When a normal, non-defective Si-O bond near the interface of HfO2/SiO2 on silicon(110) (1.0 Å into the amorphous SiO2 from interface 1, the upper (110) face of Si against SiO2, total charge 0, reaction: among the atoms of Si-O + H2, a step that breaks H-H and forms O-H and Si-H) is calculated with r²SCAN (remark: one path at one site in one model; may include a change elsewhere in the stack; the reactants have a lower arrangement; not checked against measurements), the energy of the initial state relative to the neutral site alone and H2 in the gas is 0.87 eV.
We ran B3LYP-D4/C-PCM on the second intermediate in the aqueous cleavage of the Si-Si bond of SiHF2-SiH3 (a cluster model of silicon) by F⁻ with NH4⁺ (3 further explicit waters, etchant at 1 mol/L, its parts already together, associative path; at this point: with the bond broken and a new group on the center) and found that its Si-Si distance (bond to the leaving group) is 6.003 Å, its Si-O distance (new bond) is 1.725 Å and its angle between the new bond and the bond to the leaving group is 14 degrees.
We ran HSE06-D3(BJ)//r²SCAN+rVV10 on the etch step (*N)SiF3 + H(g) → *N• + SiHF3(g) (H• breaking the last Si-N back bond, from the Si side; once the site has reacted with 2 HF) on amorphous Si3N4 with 4.3 F and 4.3 NH per nm² (at a site with one Si that starts bonded to F at 1.57, F at 1.58, F at 1.58 and N at 1.67 Å, whose 1.67 Å bond breaks, 1.16 nm² cell) (remark: not checked against measurements; one patch of a glass that a learned potential made; one site of one small amorphous model; the surface is metastable, as it has a lower form) and found that its adsorption energy before reaction (negative if bound) is -0.05 eV.
We ran ωB97M-V/C-PCM//B3LYP-D4 on the aqueous cleavage of the Si-Si bond of Si(SiH3)2(OH)-SiH3 (a cluster model of silicon) by NH3 (3 further explicit waters, etchant at 1 mol/L, associative path) (remark: this method missed its lab check; rough, as its top isn't a saddle) and found that its Gibbs energy barrier at 25 °C (largest rise from the reactants or any minimum reached first) is 120.9 kJ/mol and its log10 of the Eyring rate per bond in s⁻¹ (25 °C, 1 mol/L of etchant) is -8.4.
We ran r²SCAN+rVV10 on the band of the rock of CH3 bonded to N (mixed with the antisymmetric deformation of CH3 bonded to N; Si-N stretch of N bonded to two C and Si; the highest in wavenumber of 4 such; one mode per cell) at the reacting site after the step O-SiMe3* + SiH(NMe2)3 → O-SiH(NMe2)2* + SiMe3(NMe2) (earlier: SiMe3(NMe2) binds at O-H and loses NMe2 as HNMe2) on (101) surface of α-cristobalite SiO2 with 4.9 Q³ silanols/nm² (cell covering 1.6 square nanometres) (remark: such values missed their lab check in r2SCAN+rVV10; the product may have lower forms) and found that its harmonic wavenumber is 1329 cm-1 and its harmonic wavenumber with D in place of H is 1259 cm-1.
We ran ωB97X-D3(BJ) on the gas-phase silylation TS for ZnCl2 + Si2Cl6 → Zn(SiCl3)Cl + SiCl4 (on the singlet potential energy surface) and found that its Si-Cl distance (forming bond) is 2.18 Å and its Si-Cl Mayer bond order (forming bond) is 0.89.
When an Al_Si substitution at a Si dangling bond backed by two C and one N, near the interface of nitridated SiO2 on 4H-SiC(11-20) (interface 2, 0.7 Å inside the 4H-SiC) is calculated with TASK (remark: one site in one model; shallow levels aren't counted), the stable charge with the Fermi level at the VBM of 4H-SiC is 0.00 e and the stable charge with the Fermi level at the CBM of 4H-SiC is -1 e.
We ran HSE06 ΔSCF on an N atom (bonded to 3 Si at 1.79 to 1.82 Å; 2.3 Å from the defect's centre; 4.8 Å into the amorphous Si3N4 from the interface at the Ga face (0001) of GaN) at an N vacancy (charge +1; 3.7 Å into the amorphous Si3N4 from the interface at the Ga face (0001) of GaN) in a stack of Si3N4 on the polar faces of GaN (remark: atoms' shifts narrowly missed their lab check; one small model of the interface; includes a wider rearrangement of the stack; a lower structure may be missing) and found that its core-level N 1s binding-energy shift (relative to the same atom without the defect) is 0.58 eV.
When gaseous FeCpMe(CO)2 (name: dicarbonyl(cyclopentadienyl)(methyl)iron) is calculated with binary-encounter-Bethe (BEB) theory on G0W0 levels//ωB97X-D3(BJ) (remark: not checked against measurements), the total electron-impact ionization cross section at 8 eV is 0.0102 Å², the total electron-impact ionization cross section at 10 eV is 0.538 Å², the total electron-impact ionization cross section at 12 eV is 1.48 Å², the total electron-impact ionization cross section at 15 eV is 3.37 Å², the total electron-impact ionization cross section at 20 eV is 8.06 Å² and the total electron-impact ionization cross section at 30 eV is 15.7 Å².
When substitutional Cu on the Ga site in ordered Ga0.5Al0.5Sb (P-4m2) (atomically ordered alloy) is calculated with DD-RSH-CAM (remark: this method missed its lab check), the highest stable charge is 0.00 e and the lowest stable charge is -2 e.
When crystalline InGaZnO4 (R3m) containing 7.7×10²⁰ cm⁻³ of substitutional Tl on 6.25% of the Ga positions (non-SOC calculation, crystal with distinct Ga and Zn layers, ordered array of charge-neutral dopants, undoped lattice constants from r2SCAN) is calculated with LAK on r²SCAN geometries (remark: not checked against measurements), the band velocity relative to the undoped band's (corrected for the array's band folding, conduction band, at the level that one electron per dopant would reach) is 0.96, the spectral weight kept by the unfolded band (conduction band, at the level that one electron per dopant would reach) is 80 %, the share of the band on Tl (conduction band, at the level that one electron per dopant would reach) is 13 % and the share of the band on the replaced atom before doping (conduction band, at the level that one electron per dopant would reach) is 1.0 %.
We ran r²SCAN on substitutional W on the Ni site in Ni2Al3 (P-3m1) (chemical potentials bounded by the elemental phases or spontaneous vacancy formation, competing compounds not considered) (remark: not checked against measurements) and found that its solution energy (Ni-rich, W from bulk W) is 3.93 eV and its solution energy (Al-rich, W from bulk W) is 2.33 eV.
We ran LAK on r²SCAN geometries on an O atom (bonded to 3 In and 1 Zn; 3.91 Å from the defect) at an O vacancy holding one H (charge +1; as H on metal; the missing O was bonded to 1 In, 1 Ga and 2 Zn; nearest metals Ga at 1.9 Å, Zn at 2.3 Å, In at 2.5 Å, Zn at 2.6 Å and Ga at 3.2 Å) in amorphous mixed oxide of indium, gallium and zinc in the atomic proportions 3:2:1 (remark: such values missed their lab check; a learned potential made the glass; includes a lasting rearrangement of the glass) and found that its quadrupole coupling C_Q of ¹⁷O is -3.37 MHz.
When a vacancy of Se in zinc-blende ZnSe (F-43m) (net spin 1 μB at charge +1 and 0 μB at charge 0) is calculated with HSE06 (remark: one charge is never the lowest (negative U); from an extrapolated curve; such values missed their lab check), the relaxation energy (charge +1, from the geometry of charge 0) is 1.22 eV.
We ran r²SCAN with a full core hole on the O atom (of those within 4 Å) whose 1s level changes most at an O vacancy (charge +2) in amorphous In-Ga-Zn oxide (In:Ga:Zn = 1:2:1) (remark: such values missed their lab check; a learned potential made the glass; some sites aren't minima in HSE06; some sites include a lasting rearrangement of the glass) and found that its shift of the centroid of the O K-edge absorption (relative to the same atom without the defect, mean over the 3 sites where it's bonded to 3 Ga) is -0.09 eV, its shift of the centroid of the O K-edge absorption (relative to the same atom without the defect, mean over the 3 sites where it's bonded to 2 In and 1 Ga) is 0.07 eV, its shift of the centroid of the O K-edge absorption (relative to the same atom without the defect, mean over the 3 sites where it's bonded to 1 In and 2 Ga) is -0.27 eV and its shift of the centroid of the O K-edge absorption (relative to the same atom without the defect, mean over the 4 sites where it's bonded to 1 In, 2 Ga and 1 Zn) is -0.30 eV.
We ran rev-vdW-DF2//r²SCAN+rVV10 on atomic N adsorbed on GaN(0001), with three Cl for every four top Ga atoms (surface coverage 0.95 /nm²) (remark: not checked against measurements; the slab has an unscreened polarization field; at best metastable, as a reacted form is lower in r2SCAN+rVV10; a bond of the surface opens) and found that its adsorption energy (negative if bound) is -1.95 eV and its adsorption energy (against half a free N2 molecule) is 3.21 eV.
We ran r²SCAN ΔSCF on r²SCAN+rVV10 geometries on a Si atom (in Cl2Si; bonded to 2 Cl, and to 2 Pt of the surface) of reacted SiH2Cl2 (split into Cl2Si (on Pt) and 2 × H (on Pt)) on clean Pt(111) (at a coverage of 0.94/nm²) (remark: its lab check passed, but had no case like this; other products may be lower) and found that its core-level Si 2p3/2 binding energy (from the Fermi level, calibrated to one measured line) is 100.80 eV.
We ran DD-r²SCAN on a Si-on-Hf antisite defect in zircon-type HfSiO4 (μ_tot(q = +1) = 1 μB, μ_tot(q = 0) = 0 μB) (remark: the same atoms are lower as another defect; such values missed their lab check) and found that its vertical emission energy if radiative (electron capture at charge +1) is 5.72 eV, its vertical photoionization energy (electron release from charge 0) is 8.30 eV, its vertical emission energy if radiative (hole capture at charge 0) is 0.29 eV and its vertical photoionization energy (hole release from charge +1) is 2.86 eV.
We ran rev-vdW-DF2 on an adlayer of C2H4 on Ir(100) (1.19 nm² cell) and found that its mean adsorption energy per adsorbate (negative if bound) (5.9 per nm²) is -1.41 eV and its mean adsorption energy per adsorbate (negative if bound) (6.7 per nm²) is -1.33 eV.
When Os on Ti's site in rutile TiO2 (P42/mnm) (net spin 2 μB at charge +2 and 3 μB at charge +1) is calculated with HISS (remark: the carrier changes its orbital on the way; depends on the cell's size; the host also self-traps holes; such barriers missed their lab check, and real ones can be far lower), the Marcus capture barrier (hole capture at charge +1) is 0.06 eV.
We ran r²SCAN on h-BN-like ZnO with 2.08% Si and 2.08% compensating vacancies on the cation sublattice, constrained to be planar (relaxed lattice parameters and positions (zero stress), one Zn46SiO48 SQS, no configurational averaging) (remark: not checked against measurements) and found that its lattice constant a is 3.416 Å and its lattice constant c is 4.454 Å.
We ran HSE06 on r²SCAN geometries on an In atom (bonded to 6 O; 3.66 Å from the defect) at an O vacancy with one H 2.9 Å away (charge -1; as H on metal; the missing O was bonded to 2 In, 1 Ga and 1 Zn; the metals nearest to the vacant site are Ga at 1.4 Å, In at 2.0 Å, In at 2.2 Å, Zn at 2.4 Å and Ga at 3.2 Å) in amorphous In-Ga-Zn oxide (In:Ga:Zn = 3:1:1) (remark: such values missed their lab check, which had only other elements; a learned potential made the glass; the structure isn't a minimum in HSE06; it may ionize in a larger cell; metals trap two of the electrons, and in HSE06 such forms are almost never as stable as charge +1) and found that its quadrupole coupling C_Q of ¹¹⁵In is 271 MHz.
We ran r²SCAN with half a core hole on an O atom (neighbours Ga at 1.87 Å (which has 4 O), Zn at 2.06 Å (5 O), In at 2.08 Å (5 O), Zn at 2.31 Å (5 O)) in amorphous mixed oxide of indium, gallium and zinc in the atomic proportions 1:1:2 (pristine, quenched model 8, 1 eV broadening, energies calibrated against the measured ZnO peak) (remark: such values missed their lab check; a learned potential made the glass) and found that its onset of the O K-edge absorption (where the cross-section reaches 0.25 Mb) is 531.60 eV, its centroid of the O K-edge absorption (over 528 to 548 eV) is 538.68 eV, its peak energy of the O K-edge absorption (1st of 4 peaks) is 533.2 eV, its peak energy of the O K-edge absorption (2nd of 4 peaks) is 537.8 eV, its peak energy of the O K-edge absorption (3rd of 4 peaks) is 541.2 eV and its peak energy of the O K-edge absorption (4th of 4 peaks) is 545.4 eV.
We ran rev-vdW-DF2 on the reaction ZrBr4* + Si* → ZrBr3* + SiBr* on Si-terminated ZrSi2(021) (axes c < a < b) (remark: this method puts whole depositions too far uphill) and found that its reaction energy (each species adsorbed separately) is -0.41 eV.